## dihafnium sulfide (#194), Co<sub>Hf</sub>, 1 of 16 replaced
r2SCAN+rVV10 results
N(E) within ~0.4 eV of E<sub>F</sub>: 0.309 states/eV per atom
spin polarization around the Fermi energy: -0.71 %
M<sub>tot</sub> per cell: 2.152 μB
largest local spin magnetic moment μ<sub>spin</sub>: 1.912 μB

## Mg<sub>2</sub>Pd (#141)
r2SCAN meta-GGA results
N(E) within ~0.4 eV of E<sub>F</sub>: 0.373 states/eV per atom

## MgCu2SnTe4 (P-42m), neutral Te-on-Sn antisite, 32-atom cell
DFT (PBEsol) results
N(E) within ~0.4 eV of E<sub>F</sub>: 0.233 states/eV per atom

## MnNi<sub>2</sub>Zn (#225)
r2SCAN meta-GGA results
N(E) within ~0.4 eV of E<sub>F</sub>: 0.347 states/eV per atom
spin polarization around the Fermi energy: -9.89 %
largest local spin magnetic moment μ<sub>spin</sub>: 3.734 μB

## BaCu<sub>2</sub>Al<sub>3</sub> (#63), V<sub>Cu</sub><sup>0</sup>, 24-atom supercell
r2SCAN meta-GGA results
N(E) within ~0.4 eV of E<sub>F</sub>: 0.309 states/eV per atom

## Ba<sub>4</sub>PtPd<sub>2</sub> (#122), Pd<sub>Pt</sub><sup>0</sup>, 28-atom supercell
HSEsol results
N(E) within ~0.4 eV of E<sub>F</sub>: 0.462 states/eV per atom

## Zr2Fe2Cu (C2/c)
DFT-LDA results
N(E) within ~0.4 eV of E<sub>F</sub>: 1.134 states/eV per atom

## Nb<sub>6</sub>Mo<sub>5</sub>Al (#12), V<sub>Mo</sub><sup>0</sup> (site 2 of 3), 24-atom supercell
HSE06 hybrid DFT results
N(E) within ~0.4 eV of E<sub>F</sub>: 0.564 states/eV per atom

## Al<sub>5</sub>P<sub>4</sub>Sb (#160), S<sub>P</sub> (site 1 of 4), 1 of 12 replaced
DFT (PBEsol) results
N(E) within ~0.4 eV of E<sub>F</sub>: 0.145 states/eV per atom

## CoNiCuAl<sub>2</sub> (#156), V<sub>Cu</sub><sup>0</sup>, 30-atom supercell
WC results
N(E) within ~0.4 eV of E<sub>F</sub>: 0.615 states/eV per atom

## Ni<sub>6</sub>BSn<sub>2</sub> (#225), V<sub>Ni</sub><sup>0</sup>, 36-atom supercell
r2SCAN meta-GGA results
N(E) within ~0.4 eV of E<sub>F</sub>: 0.557 states/eV per atom

## Ta<sub>3</sub>Nb<sub>2</sub>Mo<sub>2</sub>P<sub>7</sub> (#156), Hf<sub>Nb</sub> (site 2 of 2), 1 of 6 replaced
r2SCAN meta-GGA results
N(E) within ~0.4 eV of E<sub>F</sub>: 0.323 states/eV per atom

## Ba<sub>5</sub>Bi<sub>2</sub>P (#2), C<sub>P</sub>, 1 of 4 replaced
r2SCAN+rVV10+SOC results
N(E) within ~0.4 eV of E<sub>F</sub>: 0.542 states/eV per atom

## NaSr<sub>2</sub>Ta<sub>3</sub>O<sub>9</sub> (#164), Sr<sub>Ta</sub><sup>0</sup> (site 1 of 2), 45-atom supercell
DFT-LDA results
remark: doubtful: the average over energy may be far from the value at the Fermi level itself, and can even change the other way
N(E) within ~0.4 eV of E<sub>F</sub>: 0.136 states/eV per atom

## Ba<sub>3</sub>AlSb<sub>2</sub>O<sub>9</sub> (#164), S<sub>O</sub> (next to 2 Sb), 1 of 18 replaced
r2SCAN meta-GGA results
N(E) within ~0.4 eV of E<sub>F</sub>: 0.065 states/eV per atom

## Mn<sub>5</sub>FeGe<sub>3</sub> (#193), V<sub>Ge</sub><sup>0</sup>, 36-atom supercell
HSE06 hybrid DFT results
N(E) within ~0.4 eV of E<sub>F</sub>: 0.404 states/eV per atom
spin polarization around the Fermi energy: -35.69 %
M<sub>tot</sub> per cell: 86.63 μB
largest local spin magnetic moment μ<sub>spin</sub>: 4.002 μB

## HfTiMo<sub>2</sub>N<sub>2</sub> (#6), Hf<sub>i</sub><sup>0</sup>, 24-atom supercell
DFT (PBEsol) results
remark: doubtful: the average over energy may be far from the value at the Fermi level itself, and can even change the other way
N(E) within ~0.4 eV of E<sub>F</sub>: 0.504 states/eV per atom

## AgAl (#42)
r2SCAN meta-GGA results
N(E) within ~0.4 eV of E<sub>F</sub>: 0.339 states/eV per atom

## V3B2 (Cmcm)
HSE06 hybrid DFT results
N(E) within ~0.4 eV of E<sub>F</sub>: 0.450 states/eV per atom

## orthorhombic tungsten diphosphide, Au<sub>W</sub>, 1 of 12 replaced
DFT (PBEsol) results
N(E) within ~0.4 eV of E<sub>F</sub>: 0.232 states/eV per atom

## PdCo<sub>2</sub>NiGe<sub>2</sub> (#156)
optB88-vdW results
N(E) within ~0.4 eV of E<sub>F</sub>: 0.786 states/eV per atom
spin polarization around the Fermi energy: -0.54 %
largest local spin magnetic moment μ<sub>spin</sub>: 0.014 μB

## Ca2Sc2Sb2P (I4/mmm)
HSE06 hybrid DFT results
N(E) within ~0.4 eV of E<sub>F</sub>: 0.544 states/eV per atom

## Co<sub>2</sub>Ag<sub>2</sub>Cu<sub>3</sub> (#8), Pd<sub>Ag</sub> (next to 4 Ag, 5 Co and 3 Cu), 1 of 10 replaced
r2SCAN meta-GGA results
N(E) within ~0.4 eV of E<sub>F</sub>: 0.540 states/eV per atom
spin polarization around the Fermi energy: -51.01 %
M<sub>tot</sub> per cell: 18.64 μB
largest local spin magnetic moment μ<sub>spin</sub>: 1.997 μB

## Mg<sub>5</sub>RhAg (#123)
rSCAN results
N(E) within ~0.4 eV of E<sub>F</sub>: 0.386 states/eV per atom

## Nb2Rh3Ni3 (Pmmm)
rev-vdW-DF2 results
N(E) within ~0.4 eV of E<sub>F</sub>: 0.643 states/eV per atom

## Sc<sub>2</sub>CrC<sub>2</sub> (#12), vanadium substitutional on Cr, 1 of 6 replaced
HSE12s results
N(E) within ~0.4 eV of E<sub>F</sub>: 0.420 states/eV per atom

## Ir<sub>2</sub>In<sub>5</sub> (#15)
BEEF-vdW results
N(E) within ~0.4 eV of E<sub>F</sub>: 0.295 states/eV per atom

## Ca<sub>3</sub>Mg<sub>2</sub>Au<sub>3</sub> (#162), V<sub>Ca</sub><sup>0</sup>, 48-atom supercell
r2SCAN meta-GGA results
N(E) within ~0.4 eV of E<sub>F</sub>: 0.490 states/eV per atom

## SrCo<sub>2</sub>Ga<sub>2</sub> (#139), Co<sub>Ga</sub><sup>0</sup>, 25-atom supercell
HSE03 results
N(E) within ~0.4 eV of E<sub>F</sub>: 0.378 states/eV per atom
spin polarization around the Fermi energy: 3.98 %
M<sub>tot</sub> per cell: 17.91 μB
largest local spin magnetic moment μ<sub>spin</sub>: 1.924 μB

## CrCuAl (P4/nmm), Zn substituting for Al, 1 in 8
WC results
N(E) within ~0.4 eV of E<sub>F</sub>: 0.467 states/eV per atom

## In4NAs2Sb (R3m), neutral N-on-As antisite (site 1 of 2), 32-atom cell
r2SCAN meta-GGA results
N(E) within ~0.4 eV of E<sub>F</sub>: 0.134 states/eV per atom

## LaMo2Si2C (P4/mmm), Sn substituting for Si, 1 in 8
DFT-LDA results
N(E) within ~0.4 eV of E<sub>F</sub>: 0.547 states/eV per atom